DFT results

* 3C-SiC (space group F-43m): PBE0@PBE calculated bandgap energy 2.89 eV; vs experiment: band gap = 2.36 eV (3C, approximate)